Task: estimate the DFT-PBEsol result for Si2GeSn [P3m1].
Answer: average DOS within approximately ±0.2 eV of the Fermi level 0.154 states/eV per atom and mean Fermi velocity ⟨v$_F$⟩ 3.810 10⁵ m/s

Task: estimate the DFT-HSE06 result for Th$_2$N$_2$Se [P$\bar{3}$m1] (ε_[1$\bar{1}$00] = -1%, uniaxial).
Answer: calculated electronic band gap 2.32 eV

Task: estimate the DFT-HSE06 result for SnSi$_5$ [P3m1] (biaxially strained by -1.5% in the (0001) plane).
Answer: volume per atom 21.7 Å³/atom

Q: What does DFT-PBEsol give for Ta$_4$NbVC$_3$ [P3m1]?
A: The VRH shear modulus G is 132.8 GPa, the Hill Young's modulus E$_H$ is 339.6 GPa, the elastic constant C$_{11}$ is 476.6 GPa, the elastic constant C$_{12}$ is 155.7 GPa, the elastic constant C$_{13}$ is 136.4 GPa and the elastic constant C$_{33}$ is 491.7 GPa.

Task: estimate the DFT-PBEsol result for In$_5$As$_3$SO$_2$ [Pmm2] (under uniaxial strain of +1.6% in the [100] direction, other dimensions fixed) (remark: without LO-TO splitting).
Answer: ω$_{max}$(Γ) 495 cm-1

Task: estimate the DFT-PBEsol result for Ag$_2$HgGeSSe$_3$ [Cm].
Answer: formation enthalpy -0.19 eV atom⁻¹

Task: estimate the mTASK result for CuSc3N2S2 [P-4m2] (on the lattice of CuIn3N2S2).
Answer: calculated electronic band gap 0.85 eV

Task: estimate the SevenNet-0 (machine-learned potential) result for ScAgF$_4$ [P4/mmm].
Answer: VRH shear modulus G 25.23 GPa, Hill Young's modulus E$_H$ 69.03 GPa, elastic constant C$_{11}$ 139.9 GPa, elastic constant C$_{12}$ 88.84 GPa, elastic constant C$_{13}$ 48.04 GPa and elastic constant C$_{33}$ 139.6 GPa